First-principles data

With r2SCAN+rVV10, we obtain for Mo_6 cluster on the bare (0001) surface of hexagonal La2O3 (most stable 3D or vertical isomer) a shortest Mo-Mo internuclear distance in the cluster of 2.26 Å, a min. distance to a surface oxygen atom of 2.04 Å, an overall charge state of the cluster from Bader charge analysis of 0.33 e, a net Hirshfeld spin moment of the cluster of 0.0 μB and an adhesion energy relative to the free cluster frozen in its supported geometry (positive = bound) of 6.43 eV.